We ran r²SCAN on RhSn2 (Fm-3m) and found that its density is 8.84 g/cm³, its cohesive energy is 4.39 eV/atom and its states at Fermi level is 0.375 per eV per atom. Experiment gives RhSn2 (CoGe2 type) a density of 9.39 g/cm³ (low-temperature form).

When Cd2OF2 (Cc) is calculated with rev-vdW-DF2, the density is 6.18 g/cm³ and the energy above competing phases is 53 meV/atom.

We ran r²SCAN on LaNiSb3 (I4mm) and found that its density is 7.24 g/cm³, its energy above competing phases is 243 meV/atom, its cohesive energy is 3.73 eV/atom and its states at Fermi level is 0.66 per eV per atom.

We ran r²SCAN on Cu4PS (R-3m) and found that its density is 6.33 g/cm³, its cohesive energy is 3.79 eV/atom and its states at Fermi level is 0.346 per eV per atom.

We ran r²SCAN on Co2Sn3Te3 (R-3) and found that its density is 7.41 g/cm³, its energy above competing phases is 28 meV/atom and its cohesive energy is 3.44 eV/atom. When CoSn1.5Te1.5 (alloy, trigonal, R-3) is measured, the density is 7.5 g/cm³ (calculated from X-ray cell).

We ran r²SCAN on MoSI (F-43m) and found that its density is 5.90 g/cm³ and its cohesive energy is 4.01 eV/atom.

When Sr4Cu3Hg (P-6m2) is calculated with r²SCAN, the density is 4.60 g/cm³ and the cohesive energy is 2.56 eV/atom.

We ran r²SCAN+U on Rb2KCoF6 (Fm-3m) (no spin) and found that its density is 3.90 g/cm³.

We ran r²SCAN+rVV10 on BeICl (Ima2) and found that its density is 3.23 g/cm³ and its cohesive energy is 3.36 eV/atom.

When cubic perovskite SrNbO3 is calculated with r²SCAN, the density is 5.76 g/cm³, the energy above competing phases is 4 meV/atom, the cohesive energy is 6.44 eV/atom and the states at Fermi level is 0.24 per eV per atom.

We ran r²SCAN+rVV10 on Sr4Bi2O (I4/mmm) and found that its density is 5.97 g/cm³, its energy above competing phases is -72 meV/atom and its cohesive energy is 3.98 eV/atom.

We ran r²SCAN+rVV10 on Sb2O3 (diantimony trioxide) (P42/nmc) and found that its density is 6.12 g/cm³ and its cohesive energy is 4.23 eV/atom. As measured, Sb2O3 (phase not stated) has a density of 5.67 g/cm³ (powder, white pigment, printed as relative density) and a cohesive energy of 4.0547 eV per atom (0 K).

We ran r²SCAN+rVV10 on Cs2BiCl3F2 (Cmcm) and found that its density is 4.60 g/cm³, its energy above competing phases is 65 meV/atom and its cohesive energy is 3.46 eV/atom.

When LaAc2In (P4/mmm) is calculated with r²SCAN+rVV10, the density is 8.24 g/cm³, the energy above competing phases is 46 meV/atom, the cohesive energy is 3.94 eV/atom and the states at Fermi level is 1.39 per eV per atom.

We ran r²SCAN+rVV10 on MgZn2BN3 (P63mc) and found that its density is 4.20 g/cm³ and its cohesive energy is 4.33 eV/atom.

When YbClF (P4/nmm) is calculated with r²SCAN, the density is 7.34 g/cm³, the energy above competing phases is -45 meV/atom and the cohesive energy is 4.78 eV/atom.